First-principles data

When tetragonal Ba2 O6 Ru1 Sn1 in P4/mmm (biaxial ε$_{∥}$ = -0.5%, (001) plane) is calculated with GGA-PBEsol, the volume is 13.2 Å³ per atom.
We ran GGA-PBEsol on Sn3SSe2 in Fmmm and found that its volume is 25.5 Å³ per atom.
We ran LDA on tetragonal Pb3 S1 Sn1 Te3 in P4/mmm and found that its volume is 29.8 Å³ per atom.
We ran PBEsol+D3 on trigonal Li1 Na1 O1 S1 in P3m1 and found that its volume is 15.9 Å³ per atom.